Q: What does r2SCAN+rVV10 give for MoCl5 adsorbed on a full inhibitor layer of aniline (bound by aniline → C6H6N* + ½ H2; 2.0 per nm²), less one molecule per cell, on clean W(110) (lateral cell area: 1.48 nm²)?
A: The shortest adsorbate–surface Mo–W distance (Mo of the adsorbate, W of the surface) is 2.64 Å, the shortest adsorbate–surface Cl–W distance (Cl of the adsorbate, W of the surface) is 2.46 Å, the precursor Mo height relative to the top of the undisturbed layer (highest heavy atom) is -0.1 Å and the Q_Bader(adsorbate) is -1.89 e.